Simulation summary

| Formula | Space group | Case | Method | Remark | Formation enthalpy [eV] |
|---|---|---|---|---|---|
| Pd$_{8}$InAl$_{2}$ | P$\bar{1}$, No. 2 | neutral Al vacancy defect, 33-atom cell, from the pure elements | PBEsol | - | 3.43 |
| Ti3Cr2Si3 | P63/mcm | neutral Si vacancy, 32-atom cell, from the pure elements | r2SCAN | - | 3.52 |
| Mg$_{3}$Ag$_{4}$Al | R$\bar{3}$m, No. 166 | neutral Mg on the Ag site (8-fold site), 32-atom cell, from the pure elements | r2SCAN | - | 0.58 |
| Sr$_{2}$TlSbO$_{6}$ | R$\bar{3}$, No. 148 | neutral O vacancy defect, 30-atom cell, from the pure elements | PBEsol | - | 2.46 |
| Mo$_{2}$RhPt | P4/mmm, No. 123 | neutral B interstitial, 32-atom cell, from the pure elements | r2SCAN | - | 0.70 |
| Al2Ge2O7 | P21/m | neutral O vacancy (site 5 of 5), 44-atom cell, from the pure elements | r²SCAN+rVV10 | - | 4.33 |
| Ga$_{8}$P$_{3}$As$_{5}$ | R3m, No. 160 | neutral P on the Ga site (site 5 of 8), 48-atom cell, from the pure elements | GAM | doubtful: it includes the strain energy of another functional's geometry | 2.99 |
| NiCu$_{5}$In$_{2}$ | P4/mmm, No. 123 | neutral In vacancy defect (next to 12 Cu), 32-atom cell, from the pure elements | r2SCAN | - | 1.47 |
| LiNbTe2 | P63/mmc | neutral Li-on-Nb antisite, 32-atom cell, from the pure elements | PBEsol | doubtful | 1.31 |
| HfZrSn$_{2}$S$_{8}$ | I$\bar{4}$m2, No. 119 | neutral Hf on the Sn site (site 1 of 2), 24-atom cell, from the pure elements | rev-vdW-DF2 | doubtful: it includes the strain energy of another functional's geometry | -2.57 |
| Ta$_{2}$W$_{3}$MoN$_{6}$ | Cm, No. 8 | neutral N vacancy defect (next to 1 Ta and 5 W), 36-atom cell, from the pure elements | HSE06 | doubtful: it includes the strain energy of another functional's geometry | -0.23 |
| PtAu4Ag | Cmc21 | neutral Ag vacancy, 36-atom cell, from the pure elements | r2SCAN | - | 0.85 |
| Ga3AlP2Sb2 | Pm | neutral Sb vacancy (next to 1 Al and 3 Ga), 32-atom cell, from the pure elements | HSE06 | doubtful: it includes the strain energy of another functional's geometry | 2.83 |
| Ag$_{4}$Br$_{3}$I | I$\bar{4}$2m, No. 121 | neutral I vacancy defect, 32-atom cell, from the pure elements | HSE06 | doubtful: it includes the strain energy of another functional's geometry | 3.11 |
| Ga3Al2P2Sb3 | R3m | neutral Ga-on-Al antisite (next to 3 P and 1 Sb), 30-atom cell, from the pure elements | r2SCAN | - | 0.39 |
| LiLa$_{2}$SbO$_{6}$ | P2$_{1}$/c, No. 14 | neutral H interstitial, 40-atom cell, from the pure elements | SevenNet-0 (machine-learned potential) | - | 0.94 |
| Zr2Br5Cl | Amm2 | neutral Cl vacancy, 32-atom cell, from the pure elements | PET-MAD-S 1.6+D3(BJ) (machine-learned potential) | - | 4.34 |
| Ga$_{5}$Al$_{2}$As$_{4}$Sb$_{3}$ | P1, No. 1 | neutral As vacancy defect (site 2 of 4), 42-atom cell, from the pure elements | MACE-MPA-0 (machine-learned potential) | - | 2.59 |
| Cr$_{2}$Ir$_{3}$B$_{5}$ | Imm2, No. 44 | neutral Ir on the Cr site, 50-atom cell, from the pure elements | PBEsol | - | 0.73 |
| DyTl | Pm$\bar{3}$m, No. 221 | neutral Tl vacancy defect, 32-atom cell, Tl-rich | PBEsol | doubtful: the cells may be in different spin or electronic states, so their differences needn't come from the stated change | -0.42 |
| SrYPt$_{2}$Ga$_{2}$ | C2/m, No. 12 | neutral Sr vacancy defect, 24-atom cell, from the pure elements | r²SCAN+SOC | doubtful: it includes the strain energy of another functional's geometry | 3.55 |
| Mg$_{3}$Cd$_{3}$S$_{2}$Se$_{4}$ | P3m1, No. 156 | neutral native Se interstitial, 36-atom cell, from the pure elements | LDA | doubtful: it includes the strain energy of another functional's geometry | 1.08 |
| baryte (BaSO$_{4}$) | - | neutral S vacancy defect, 48-atom cell, from the pure elements | MACE-MPA-0+D3(BJ) (machine-learned potential) | - | 14.07 |
| TaVSi | P$\bar{6}$2m, No. 189 | neutral Si on the vanadium site, 27-atom cell, from the pure elements | MACE-MPA-0 (machine-learned potential) | - | 1.07 |